First-principles data

At the DFT (r2SCAN) level, Mn2FeSi (F-43m) shows a real part of the dielectric constant at a wavelength of 633 nm of 16 and an imaginary part of the dielectric function at 633 nm of 23.
At the DFT (r2SCAN) level, Ag4Mg5Sr2 (Immm) shows a real part of the dielectric constant at a wavelength of 633 nm of -16 and an imaginary part of the dielectric function at 633 nm of 8.9.